First-principles data

Calculations on the point defect Sn_Al in α-Al2O3 (N↑ − N↓ equivalent to 0 μB at q = +1 and 1 μB at q = 0) with HSE06 (remark: one charge is never the lowest (negative U); such barriers missed their lab check, and real ones can be far lower) yield a non-radiative electron-capture barrier by Marcus theory, starting from charge state +1 of 0.02 eV and a Marcus barrier for valence-band hole capture by the 0 charge state of 2.43 eV. With r2SCAN, we obtain for the Vac_Si–Sc_Si complex in 4H-SiC (both on k sites of Si, spin moment 1 μB in charge state 0 and 2 μB in charge state -1) (remark: the same atoms are lower as another defect; the spin is unsure; may be a broken-symmetry spin state; such barriers missed their lab check, and real ones can be far lower) a non-radiative electron-capture barrier by Marcus theory, starting from charge state 0 of 1.33 eV and a Marcus barrier for valence-band hole capture by the -1 charge state of 0.12 eV. With r2SCAN, we obtain for Al on Ga's site next to a vacancy of O in beta-Ga2O3 (space group C2/m) (on the Ga site with 6 O neighbours at a mean 2.00 Å and the O site with 3 Ga neighbours at a mean 1.87 Å, net spin 1 μB at charge +1 and 0 μB at charge 0, in a metastable form at charge +1) (remark: one charge is never the lowest (negative U); the pair isn't bound at some charges; the host also self-traps holes; such barriers missed their lab check, and real ones can be far lower) a Marcus barrier for valence-band hole capture by the 0 charge state of 0.00 eV. Calculations on the O_C–Be_C complex in cubic diamond (C) (N↑ − N↓ equivalent to 1 μB at q = -1 and 0 μB at q = -2) with HSE06 (remark: other motions may carry the capture; such barriers missed their lab check, and real ones can be far lower) yield a non-radiative electron-capture barrier by Marcus theory, starting from charge state -1 of 0.27 eV. Calculations on the point defect N_i in monoclinic ZrO2 (space group P2_1/c) (N↑ − N↓ equivalent to 1 μB at q = +2 and 0 μB at q = +1) with HSE06 (remark: other motions may carry the capture; such barriers missed their lab check, and real ones can be far lower) yield a non-radiative electron-capture barrier by Marcus theory, starting from charge state +2 of 0.21 eV. With HSE06, we obtain for the N_i–Sc_Ga complex in wurtzite GaN (N↑ − N↓ equivalent to 1 μB at q = +2 and 2 μB at q = +1) (remark: the carrier changes its orbital on the way; such barriers missed their lab check, and real ones can be far lower) a Marcus barrier for valence-band hole capture by the +1 charge state of 0.12 eV. With DD-r2SCAN, we obtain for the Vac_N–C_N complex in beta-Si3N4 (N sites with 3 Si ligands, mean bond length 1.73 Å, and 3 Si ligands, mean bond length 1.74 Å, net spin moment 0 μB when the charge is 0 and 1 μB when it is -1) (remark: one vibration describes it poorly; such barriers missed their lab check, and real ones can be far lower) a non-radiative electron-capture barrier by Marcus theory, starting from charge state 0 of 0.36 eV and a Marcus barrier for valence-band hole capture by the -1 charge state of 1.18 eV. Calculations on the point defect As_i in zinc-blende GaAs (spin state with total moment 0 μB for defect charge +1 and 1 μB for defect charge 0, metastable form of the defect at charge 0) with HSE06 (remark: one vibration describes it poorly; from an extrapolated curve; such barriers missed their lab check, and real ones can be far lower) yield a non-radiative electron-capture barrier by Marcus theory, starting from charge state +1 of 0.05 eV. Calculations on the point defect S_Zn in zinc-blende ZnS (space group F-43m) (N↑ − N↓ equivalent to 1 μB at q = +1 and 0 μB at q = 0) with DD-r2SCAN (remark: the carrier changes its orbital on the way; such barriers missed their lab check, and real ones can be far lower) yield a Marcus barrier for valence-band hole capture by the 0 charge state of 0.05 eV. Calculations on the point defect Re_In in zinc-blende InP (space group F-43m) (N↑ − N↓ equivalent to 2 μB at q = +2 and 1 μB at q = +1) with r2SCAN (remark: such barriers missed their lab check, and real ones can be far lower) yield a non-radiative electron-capture barrier by Marcus theory, starting from charge state +2 of 1.97 eV, a height of the crossing point above the initial-state minimum in the configuration coordinate diagram, hole capture at q = +1 of 0.00 eV and a Marcus barrier for valence-band hole capture by the +1 charge state of 0.00 eV. Calculations on N on O's site next to interstitial F in alpha-quartz SiO2 (space group P3221) (net spin 1 μB at charge -1 and 0 μB at charge -2) with DD-r2SCAN (remark: it has rearranged away from the named sites; the pair isn't bound at some charges; other motions may carry the capture; one vibration describes it poorly; such barriers missed their lab check, and real ones can be far lower) yield a Marcus barrier for valence-band hole capture by the -2 charge state of 2.45 eV. With DD-r2SCAN, we obtain for the point defect Ga_Mg in periclase (MgO) (N↑ − N↓ equivalent to 1 μB at q = 0 and 0 μB at q = -1) (remark: one charge is never the lowest (negative U); such barriers missed their lab check, and real ones can be far lower) a non-radiative electron-capture barrier by Marcus theory, starting from charge state 0 of 0.02 eV. With DD-r2SCAN, we obtain for the point defect Vac_Ca in α-CaF2 (N↑ − N↓ equivalent to 1 μB at q = +1 and 0 μB at q = 0) (remark: one vibration describes it poorly; such barriers missed their lab check, and real ones can be far lower) a Marcus barrier for valence-band hole capture by the 0 charge state of 0.00 eV. With HSE06, we obtain for the point defect F_S in molybdenite (MoS2) (space group P6_3/mmc) (N↑ − N↓ equivalent to 0 μB at q = +1 and 1 μB at q = 0) (remark: the carrier changes its orbital on the way; such barriers missed their lab check, and real ones can be far lower) a non-radiative electron-capture barrier by Marcus theory, starting from charge state +1 of 0.13 eV, a height of the crossing point above the initial-state minimum in the configuration coordinate diagram, hole capture at q = 0 of 0.01 eV and a Marcus barrier for valence-band hole capture by the 0 charge state of 0.01 eV. With DD-r2SCAN, we obtain for the Vac_O–Vac_Hf complex in monoclinic HfO2 (space group P2_1/c) (3-fold Hf-coordinated O site, mean distance 2.08 Å, total magnetic moment 0 μB for q = 0 and 1 μB for q = -1, metastable configuration for q = 0) (remark: a lower electronic state was found; one charge is never the lowest (negative U); the carrier changes its orbital on the way; one vibration describes it poorly; such barriers missed their lab check, and real ones can be far lower) a non-radiative electron-capture barrier by Marcus theory, starting from charge state 0 of 0.06 eV. Calculations on Al on N's site in wurtzite AlN (space group P63mc) (net spin 3 μB at charge +1 and 2 μB at charge 0) with r2SCAN (remark: the carrier changes its orbital on the way; such barriers missed their lab check, and real ones can be far lower) yield a non-radiative electron-capture barrier by Marcus theory, starting from charge state +1 of 0.42 eV, a height of the crossing point above the initial-state minimum in the configuration coordinate diagram, hole capture at q = 0 of 2.11 eV and a Marcus barrier for valence-band hole capture by the 0 charge state of 1.60 eV.